Simulation summary

With HSE06 hybrid DFT, we obtain for tantalum at the strontium position (Ta$_\text{Sr}$) in Pd$_3$Sr$_2$ (C2/c) (1 in 12) a substitution energy of 3.22 eV.

Calculations on Ga substituting for In in SrLa2InN (P2/m) (1 in 6) with HSE06 hybrid DFT yield a substitution energy of 0.43 eV.

Calculations on Co substituting for Sb (site 3 of 3) in hexagonal Sb2Te (P-3m1) (1 in 24) with MS-PBEl (remark: doubtful: it includes the strain energy of another functional's geometry) yield a substitution energy of 1.35 eV.

With DFT (PBEsol), we obtain for niobium at the titanium position (Nb$_\text{Ti}$) in Si$_2$Ti (C2/c) (1 in 10) a substitution energy of 0.45 eV.

With MS0, we obtain for hafnium at the niobium position (Hf$_\text{Nb}$) in Mo$_4$Nb (I4/m) (1 in 5) (remark: doubtful: it includes the strain energy of another functional's geometry) a substitution energy of 0.02 eV.

Calculations on W substituting for Sc (next to 2 As and 3 S) in Sc8As4S3 (C2/m) (1 in 16) with DFT (PBEsol) yield a substitution energy of 4.40 eV.

Calculations on arsenic at the germanium position (As$_\text{Ge}$) (site 2 of 7) in Ge$_{11}$Sn (R3) (1 in 44) with r2SCAN meta-GGA yield a substitution energy of 0.55 eV.

Calculations on cobalt at the manganese position (Co$_\text{Mn}$) in GaGeMn (P4/nmm) (1 in 8) with DFT-LDA (remark: doubtful: it includes the strain energy of another functional's geometry) yield a substitution energy of -0.41 eV.

Calculations on Au substituting for Ge in Cu2GeS3 (Imm2) (1 in 5) with PET-OMat-S (machine-learned potential) yield a substitution energy of 1.31 eV.

With optB88-vdW, we obtain for tantalum at the scandium position (Ta$_\text{Sc}$) in Sc$_2$Si$_3$ (Fdd2) (1 in 12) (remark: doubtful: it includes the strain energy of another functional's geometry) a substitution energy of 1.25 eV.

With PET-OMat-S (machine-learned potential), we obtain for Zr substituting for Sc in BaScAu (P4/nmm) (1 in 8) a substitution energy of 0.54 eV.

Calculations on gallium at the cobalt position (Ga$_\text{Co}$) (next to 6 Al and 6 Co) in Al$_2$Co$_2$Ti (R3m) (1 in 14) with r2SCAN meta-GGA (remark: doubtful: it includes the strain energy of another functional's geometry) yield a substitution energy of 0.43 eV.